Computed values

DFT-PBEsol run on Cu₂NiPb (Fm3̄m) finished: lowest optical phonon frequency at Γ (imaginary shown as negative) = 113.0 1/cm
PBE0 run on Al₆PAs₂Sb₃ (P3m1), +2.25% isotropic strain within the (0001) plane finished: calculated band gap E_g = 1.67 eV
PET-MAD-S 1.6 (machine-learned potential) run on ordered NbAs₀.₁₂₅P₀.₈₇₅ (C2), +1.5% isotropic strain within the (001) plane finished: strain energy per atom = 8.275 meV atom⁻¹, half-trace of the in-plane stress tensor (compression negative) = 5.389 GPa
DFT-PBE run on ordered InP₀.₅As₀.₅ (R3m) finished: E_form = -0.23 eV atom⁻¹